Calculated properties

With HSE06, we obtain for MnNiN (P21212, no. 18) (2 + 2 superlattice) (remark: doubtful) a maximum atom-resolved spin moment of 3.236 μB. With HSE06, we obtain for Cs2MnCdBr6 (P-6m2, no. 187) (2 + 2 superlattice) (remark: not the ground state) a maximum atom-resolved spin moment of 4.662 μB. With HSE06, we obtain for CaMnO2 (P4/mmm, no. 123) (1 + 1 superlattice) (remark: not the ground state) a maximum atom-resolved spin moment of 4.593 μB. Calculations on Sr2VO3 (P-3m1, no. 164) with HSE12s (remark: not the ground state) yield a maximum atom-resolved spin moment of 2.491 μB. Calculations on GdInO3 (P-3m1, no. 164) (2 + 2 superlattice) with PBEsol yield a maximum atom-resolved spin moment of 6.771 μB. With HSE06, we obtain for TiWSi2O8 (Imm2) (1 + 1 superlattice) a maximum atom-resolved spin moment of 0.009 μB. Calculations on DyAsO4 (I41/amd, no. 141) with HSE06 yield a maximum atom-resolved spin moment of 4.940 μB. With HSE06, we obtain for Dy2VAsO8 (I-4m2, no. 119) (1 + 1 superlattice) a maximum atom-resolved spin moment of 4.943 μB.